ligand-exchange pathway from WO2Cl2 + AlH3 to WH(O)2Cl + AlH2Cl in the gas phase by PW6B95-D3(BJ)//ωB97X-D3(BJ) (remark: not checked against measurements) => reaction enthalpy at 298 K -33.3 kJ/mol
gas-phase reaction Sc(acac)3 → Sc(CH3C(O)CHCO)(acac)2 + CH3, acac: acetylacetonate by rev-vdW-DF2//PBE0-D3(BJ) (remark: not checked against measurements) => reaction enthalpy at 298 K 373.2 kJ/mol
silylation channel of the gas-phase CuCl + SiH2Cl2 reaction leading to Cu(SiHCl2) + HCl by ωB97M-V//ωB97X-D3(BJ) (remark: not checked against measurements) => reaction enthalpy at 298 K 60.4 kJ/mol, Gibbs energy of reaction at 100 °C and 1 bar 59.6 kJ/mol, Gibbs energy of reaction at 200 °C and 1 bar 59.4 kJ/mol, Gibbs energy of reaction at 300 °C and 1 bar 59.2 kJ/mol, Gibbs energy of reaction at 400 °C and 1 bar 58.9 kJ/mol
gas-phase reaction TeEt2 + HF → TeEtF + C2H6 by r2SCAN-D4//PBE0-D3(BJ) (remark: not checked against measurements) => reaction enthalpy at 298 K -1.6 kJ/mol
gas-phase reaction SiH3(NEt2) + H2O → SiH3(OH) + HNEt2 by PBE0-D3(BJ) (remark: not checked against measurements) => reaction enthalpy at 298 K -37.8 kJ/mol, reaction entropy at 298 K and 1 bar 14 J/(mol K)
gas-phase reaction Co(tmeda)Cl2 → Co(tmeda)Cl + Cl, tmeda: tetramethylethylenediamine by ωB97M(2)//PBE0-D3(BJ) (remark: not checked against measurements) => reaction enthalpy at 298 K 391.6 kJ/mol
gas-phase reaction Ge(NHMe)4 → GeH(NHMe)3 + HN=CH2 by r2SCAN-D4//PBE0-D3(BJ) (remark: not checked against measurements) => reaction enthalpy at 298 K 132.2 kJ/mol
gas-phase reaction La(iPr-fmd)3 + H2O → La(OH)(iPr-fmd)2 + HiPr-fmd, iPr-fmd: N,N'-diisopropylformamidinato by PBE0-D3(BJ) (remark: not checked against measurements) => reaction enthalpy at 298 K 30.0 kJ/mol, reaction entropy at 298 K and 1 bar 72 J/(mol K)
gas-phase reaction PEt3 + HF → PEt2F + C2H6 by PBE0-D3(BJ) => reaction enthalpy at 298 K -54.2 kJ/mol, reaction entropy at 298 K and 1 bar 17 J/(mol K)
ligand-exchange pathway from WOF4 + SiH2Cl2 to WOClF3 + SiH2ClF in the gas phase by PBE0-D3(BJ)//ωB97X-D3(BJ) (remark: not checked against measurements) => reaction enthalpy at 298 K -17.4 kJ/mol
silylation channel of the gas-phase WOCl4 + SiH4 reaction leading to WO(SiH3)Cl3 + HCl by PW6B95-D3(BJ)//ωB97X-D3(BJ) (remark: not checked against measurements) => reaction enthalpy at 298 K 66.6 kJ/mol
gas-phase reaction EtCpH → EtCp + H, EtCpH: 1-ethylcyclopentadiene by rev-vdW-DF2//PBE0-D3(BJ) (remark: not checked against measurements) => reaction enthalpy at 298 K 332.8 kJ/mol
gas-phase reaction Co2(CO)8 → Co2(CO)7 + CO by RPBE//PBE0-D3(BJ) (remark: not checked against measurements; a ground state's spin is unsure) => reaction enthalpy at 298 K 111.0 kJ/mol
gas-phase reaction AsH3 + HF → AsH2F + H2 by ωB97M(2)//PBE0-D3(BJ) => reaction enthalpy at 298 K 23.6 kJ/mol
ligand-exchange pathway from TiI4 + TiCl4 to TiClI3 + TiCl3I in the gas phase by CCSD(T)//ωB97X-D3(BJ) (remark: not checked against measurements) => reaction enthalpy at 298 K 2.4 kJ/mol
the gas-phase reaction Zr(N(CH3)2)4 → Zr(N(CH3)2)3(CH3N) + CH3 by rev-vdW-DF2//PBE0-D3(BJ) (remark: not checked against measurements) => reaction enthalpy at 298 K 323.5 kJ/mol